Calculated properties

formula  space group  case  theory  remark  result
monoclinic HfO2  -  interstitial Hf, net spin 0 μB at charge +4 and 1 μB at charge +3  DFT-HSE06  an unsure charge correction  ΔQ (+4/+3) 1.93 amu^½ Å; largest single-atom relaxation between charge states +4 and +3 0.09 Å
O-site F dopant in amorphous InGaZnO (In/Ga/Zn = 3/2/1)  -  at an O site originally bonded to Ga at 1.85 Å, Ga at 1.88 Å, In at 2.20 Å  DD-PBE0  a learned potential made the glass; not checked against measurements; one site in one model  (+1/-1) charge transition level below the CBM -0.77 eV
adsorbed CHC layer on the Si-terminated (021) surface of C49-phase TiSi2 (lattice constants a < c < b)  -  1.36 nm² cell  r²SCAN+rVV10//rev-vdW-DF2  not checked against measurements; the surface itself rearranges  E_f per adsorbate at 5.2 nm⁻² (average, referenced to CH4(g) and H2(g)) 2.96 eV; E_f per adsorbate at 7.4 nm⁻² (average, referenced to CH4(g) and H2(g)) 3.13 eV; E_f per adsorbate at 8.1 nm⁻² (average, referenced to CH4(g) and H2(g)) 3.19 eV; E_f per adsorbate at 8.8 nm⁻² (average, referenced to CH4(g) and H2(g)) 3.26 eV; E_f per adsorbate at 11.1 nm⁻² (average, referenced to CH4(g) and H2(g)) 3.45 eV; E_f per adsorbate at 14.7 nm⁻² (average, referenced to CH4(g) and H2(g)) 3.92 eV
Si  Fd-3m  Bi dopant on the Si lattice site at the positive (interstitial) Frank partial, Burgers vector 1/3⟨111⟩, line along ⟨110⟩, fault plane (111), core structure: 5/7 ring, with every atom fourfold, one defect per 15.4 Å of line  DFT-r2SCAN  -  distance between Bi and its closest neighboring atom at the core, charge +1 2.66 Å; net atomic charge of Bi at the dislocation core from Löwdin population analysis, charge state +1 0.25 e; core-centre distance of the minimum-energy site, charge +1 3.6 Å; excess Voronoi cell volume in the defect-free core at its preferred segregation site (charge state +1) 10.2 %
Sb in place of one N atom 4.3 Å below the TiN(100) surface  -  -  BEEF-vdW on rescaled rev-vdW-DF2 geometries  the same calculation in rev-vdW-DF2 missed its lab check on pure metals; run without spin, though it may be magnetic  substitution energy (Sb taken from gaseous SbH3 minus 3/2 H2, N returned to gaseous NH3 minus 3/2 H2) 8.80 eV
amorphous SiO2 with 4.1 OH per nm²  -  etch step (*O)SiCl3 + HCl(g) + H2O(g) → *OH + H2O(g) + SiCl4(g) (HCl breaking the last Si-O back bond, with H2O as the proton's relay; once the site has reacted with 2 HCl), at the Si that starts bonded to O at 1.61, Cl at 2.01, Cl at 2.03 and Cl at 2.04 Å, whose 1.61 Å bond breaks, 1.45 nm² cell  HSE06-D3(BJ)//r²SCAN+rVV10  r2SCAN+rVV10 missed its lab check on barriers; one patch of a glass that a learned potential made; one site of one small amorphous model; the surface is metastable, as it has a lower form  E(TS) − E(separated reactants) 0.22 eV; transition-state energy relative to the adsorbed products 0.58 eV
gas-phase dissociation IrCp(thf) → IrCp + THF  -  thf: tetrahydrofuran  PBE0-D3(BJ)//ωB97X-D3(BJ)  not checked against measurements; a ground state's spin is unsure  ΔE_diss(0 K) 1.18 eV
amorphous Al2O3 with 7.2 OH/nm²  -  H2 adsorbed on a full inhibitor layer of iodoethane (bound by EtI + H* → C2H5* + HI; 4.5 per nm²), 1.11 nm² cell  ωB97M-V//r²SCAN+rVV10  r2SCAN+rVV10 missed its lab check on layers' densities and losses; one patch of a glass that a learned potential made; the slab has a lower form  molecular ΔE_ads (negative for binding) -0.15 eV
hcp Ru bicrystal boundary of symmetric tilt type, GB plane (30-31), tilt axis [1-210]  -  -  PBEsol + Landauer transport  the same calculation in r2SCAN missed its lab check; a lower structure may exist  RA 0.704 fΩ m²; R̄ 50.6 %; area-normalised Landauer conductance, G/A 0.7178 ×10¹⁵ S/m²
amorphous InGaZnO4 cooled from the melt at 3 K/ps  -  O atom (neighbours Ga at 1.88 Å (which has 3 O), Ga at 1.88 Å (4 O), Zn at 2.09 Å (4 O); 2.52 Å from the defect) at an O vacancy (charge +1; the missing O was bonded to 2 Ga and 2 Zn; nearest metals Ga at 1.8 Å, Zn at 2.0 Å, Zn at 2.3 Å, Ga at 2.4 Å and Ga at 3.6 Å)  DFT-r2SCAN  not checked against measurements; a learned potential made the glass; this form is never the stable one in HSE06  ¹⁷O Fermi contact term -45.1 MHz; smallest-magnitude principal value of the ¹⁷O hyperfine tensor -35.3 MHz; ¹⁷O hyperfine principal value (intermediate in magnitude) -35.5 MHz; principal ¹⁷O HFCC (largest in magnitude) -64.6 MHz
diamond (C)  -  F interstitial defect  r²SCAN with HSE06 band edges  a lower state may be missing; not converged with the cell's size; the host's gap may be too narrow  (0/-1) charge transition level above the VBM 5.04 eV; (0/-1) charge transition level below the CBM 0.26 eV
polar orthorhombic (Pca21) HfO2 with Al on 6.25% of the cation sites and compensating vacancies on 1.56% of the O sites  -  (001) film at 0% biaxial strain, one quasi-random Hf30Al2O63 cell  r²SCAN+rVV10  -  ρ 10.137 g/cm3; effective frequency of the polar lattice vibrations 290 1/cm